{"formula": "scandium orthotantalate", "sg": "Cmc2₁, No. 36", "xc": "PBEsol", "remark": "doubtful", "harmonic average of the effective mass of holes over crystal directions [m_e]": 1.422}
{"formula": "ordered AlP₀.₅As₀.₅", "sg": "R3m, No. 160", "case": "+3% strain along [0001], no Poisson relaxation", "xc": "LDA", "harmonic average of the effective mass of holes over crystal directions [m_e]": 0.272, "E_strain [meV atom⁻¹]": 9.250, "longitudinal stress in uniaxial tension (+) or compression (−) [GPa]": 4.590}
{"formula": "La₃ScO₆", "sg": "R3, No. 146", "xc": "r2SCAN", "remark": "doubtful", "harmonic average of the effective mass of holes over crystal directions [m_e]": 2.304}
{"formula": "SrSnS₂", "sg": "P2₁/c, No. 14", "xc": "PBEsol", "harmonic average of the effective mass of holes over crystal directions [m_e]": 0.220, "polycrystalline shear modulus in the Voigt-Reuss-Hill approximation [GPa]": 19.19, "E_VRH [GPa]": 48.95, "maximum zone-centre vibrational frequency of the computational cell [cm⁻¹]": 263.4, "Voigt-Reuss-Hill Poisson ratio ν_VRH": 0.275, "longitudinal wave speed c_L in a polycrystal [km/s]": 3.745}